Formula & Space group & Case & Functional & Remark & Mean electron effective mass [m_e] & measured \\
\hline
NaBaAgSnSe4 & I-4 & - & DFT-HSE06 & - & 0.24 & - \\
Te4O6ClF3 & P1 & - & r2SCAN+D3(BJ) & - & 0.89 & - \\
KAuCdS$_{2}$ & No. 13 & - & DFT-HSE06 & - & 0.41 & - \\
GaAl3AsPSb2 & Cm & - & TM & doubtful & 0.31 & - \\
4H-cadmium dibromide & - & 2D sheet, 2 layers & HSE12s & - & 0.32 & - \\
Cs$_{2}$TeCl$_{4}$Br$_{2}$ & No. 139 & - & PBEsol+D3(BJ) & - & 0.63 & - \\
AsSeCl & No. 12 & 2D sheet, 2 layers & r2SCAN+D3(BJ) & - & 0.54 & - \\
Rb$_{5}$AgAs$_{2}$ & No. 166 & - & MS1 & - & 0.22 & - \\
ordered BiAsSe$_{2}$Te$_{0.5}$S$_{0.5}$ & No. 10 & - & rev-vdW-DF2 & doubtful: the gap is so narrow that the bands may be inverted & 0.14 & - \\
PbSnSSe & No. 8 & - & DFT-PBEsol & doubtful & 0.19 & - \\
CuAg$_{3}$Cd$_{2}$Ge$_{2}$S$_{4}$Se$_{4}$ & No. 5 & - & DFT-r2SCAN & - & 0.09 & - \\
LuH$_{2}$Br & No. 166 & - & rVV10 & doubtful & 0.62 & - \\
Rb$_{2}$KCoH$_{6}$ & No. 225 & - & DFT-PBEsol & - & 0.78 & - \\
LaCrCl$_{6}$ & No. 225 & - & DFT-r2SCAN & doubtful & 0.79 & - \\
ordered HMg$_{0.5}$Hg$_{0.5}$OF & No. 6 & - & PBEsol+D3 & - & 0.43 & - \\
InSbSeTe$_{2}$ & No. 166 & - & r2SCAN+D3(BJ) & doubtful & 0.22 & - \\
tin(IV) oxide & No. 194 & - & MS2 & - & 0.25 & SnO2 (P42/mnm): electron mass 0.3 m_e (density-of-states) \\
ordered Mg$_{0.25}$Cd$_{0.75}$S$_{0.25}$Se$_{0.75}$ & No. 8 & - & TASK & - & 0.20 & - \\
ordered Sc$_{2}$Se$_{0.5}$S$_{1.5}$Te & No. 8 & - & TM & doubtful & 0.52 & - \\
InGaSe$_{3}$ & No. 11 & 2D sheet, 3 layers & GAM & - & 0.31 & - \\
Ba$_{3}$Pb$_{5}$O$_{8}$ & No. 107 & - & PBEsol+D3 & - & 1.08 & - \\
LaH$_{2}$Cl & No. 166 & - & PBEsol+D3 & - & 2.84 & - \\
NaHClBr & No. 8 & - & DFT (LDA) & - & 0.39 & - \\
monoclinic InGaAl4Se6 & Cm, No. 8 & - & r2SCAN+D3(BJ) & doubtful & 0.33 & - \\